{"compound": "HfO2", "space_group": "Pbca, No. 61", "method": "PBEsol", "hole mass (harmonic mean over directions) [m_e]": 1.674}
{"compound": "Al2Mg3SiO8", "space_group": "Cm, No. 8", "system": "(010) plane strained biaxially by +1%, remaining dimensions unchanged", "method": "HLE16", "remark": "doubtful", "hole mass (harmonic mean over directions) [m_e]": 3.633}